Computed values

crystal	case	functional	remark	isotropic ¹²¹Sb hyperfine coupling a [MHz]	axial ¹²¹Sb hyperfine coupling b (A∥ = a + 2b) [MHz]
tetragonal rutile SnO₂	pair made of a gallium atom occupying a tin lattice site and an antimony atom occupying a tin lattice site, charge +1, spin 1/2, about Cs symmetry, nucleus: Sb with 6 O at 1.97 to 2.01 Å, part of the defect, 4.88 Å from the atom with the most spin	r²SCAN on HSE06 geometries	the isotropic part lacks core polarization; in a test radical the isotropic part was over 25% off the all-electron value	-3.39	0.15